Calculated properties

r2SCAN+U run on Cs2Li2CoO4 (P-1) finished: atomic volume = 16.6 Å^3/atom